First-principles data

## the transition state in the aqueous cleavage of the Sn-O bond of Sn(CH3)(OH)2-OSn(OH)2CH3 (a cluster model of a tin-oxo resist) by water (helped by NH3), 3 further explicit waters, etchant at 1 mol/L, hydrolysis; at this point: Sn-O breaks
ωB97M-V/SMD//B3LYP-D4 results
Sn–O(leaving group) Wiberg bond index: 0.13
intrinsic atomic orbital partial charge on the central tin atom: 1.82 e
IAO atomic charge on the departing O atom: -0.89 e